Calculated properties

Calculations on Al₅Zn₃ (P2/m, no. 10) with r2SCAN yield a density of 4.445 g/cm³, a mean distance to the nearest neighbour of 2.774 Å, a lattice constant a of 4.830 Å, a lattice constant b of 2.826 Å, a lattice constant c of 9.061 Å and a β of the conventional cell of 90.35 °.

With LDA, we obtain for Ga4Al4NP7 (Cm) a calculated band gap of 0.24 eV.

With PBE+D3(BJ), we obtain for 1T-NbSe2 (P-3m1) a density of states within about 0.2 eV of the Fermi level of 0.551 states/eV per atom, a mean Fermi velocity of 5.092 10⁵ m/s, a shear modulus (Hill average) of 37.48 GPa, a Young's modulus (Hill average) of 90.30 GPa, an elastic constant C11 of 149.9 GPa and an elastic constant C12 of 29.58 GPa.

Calculations on CaB₂SnO₆ (R3̄, no. 148) (at 8 GPa) with PBE yield a hole mass (harmonic mean over directions) of 2.484 m_e.

With MACE-MPA-0 (machine-learned potential), we obtain for Zn₆S₃SeTe₂ (Pmm2, no. 25) an energy of formation of -0.64 eV per atom.

With PBE, we obtain for VW₂Ti₃N₆ (Amm2, no. 38) (at 2 GPa) a volume of 9.6 Å³ per atom.

Calculations on VTiO₄ (Pnc2, no. 30) (-3.6% biaxial strain in the (100) plane) with PBEsol yield a longest distance from V to its first shell of neighbours of 1.932 Å and a strain normal to the (100) plane of 3.198 %.

Calculations on Na2Be3S4 (P-6m2) (+2.4% biaxial strain in the (0001) plane) with rSCAN yield a calculated band gap of 2.87 eV.

Calculations on AgFe (R3̄m, no. 166) (+1.6% biaxial strain in the (10-10) plane) with WC yield a density of states within about 0.2 eV of the Fermi level of 0.941 states/eV per atom, a mean Fermi velocity of 3.797 10⁵ m/s, a spin polarisation near the Fermi level of -68.06 % and a largest spin moment on one atom of 2.907 μB.

With MACE-MPA-0 (machine-learned potential), we obtain for SnHfS₄ (I4̄, no. 82) a bulk modulus of 6 GPa.

Calculations on Li₄AsH (I4₁/a, no. 88) (-2.25% uniaxial strain along [001]) with PBEsol yield a calculated smallest direct gap of 1.385 eV.

Calculations on Pb₂Ni₃PtSi₂ (Pm, no. 6) with SevenNet-l3i5 (machine-learned potential) yield a lowest optical phonon at the zone centre (negative if imaginary) of 51.81 cm⁻¹.